1. BAlPSb (#24): WC (remark: doubtful: it includes the strain energy of another functional's geometry) energy relative to the P-4m2 order -32.09 meV/atom
2. Ni2SSe (#132): SCAN (remark: doubtful: it includes the strain energy of another functional's geometry) energy relative to the P-4m2 order -4.736 meV/atom
3. Ga4NPAs2 (Pmm2): HSE06 (remark: doubtful: it includes the strain energy of another functional's geometry) energy relative to the P-4m2 order -5.857 meV/atom
4. In4PAsSb2 (#5): HSE06 (remark: doubtful: it includes the strain energy of another functional's geometry) energy relative to the P-4m2 order -6.298 meV/atom
5. Ir3NiSi2 (I-42d): r2SCAN-L (remark: doubtful: it includes the strain energy of another functional's geometry) energy relative to the P-4m2 order -3.117 meV/atom
6. CdBaCs2As2 (#5): MS1 (remark: doubtful: it includes the strain energy of another functional's geometry) energy relative to the P-4m2 order -2.250 meV/atom
7. Mg2CdZnTe4 (C2): SCAN+rVV10 (remark: doubtful: it includes the strain energy of another functional's geometry) energy relative to the P-4m2 order -3.381 meV/atom
8. MgCaRb2Sb2 (#46): HSE06 energy relative to the P-4m2 order 3.365 meV/atom